Simulation summary

PET-OMAD-S (machine-learned potential) run on InBN2 (space group R3) finished: formation energy from the elements = -0.19 eV atom⁻¹
MACE-MPA-0+D3(BJ) (machine-learned potential) run on InCu7O4 (space group C2/m) finished: formation energy from the elements = -0.43 eV atom⁻¹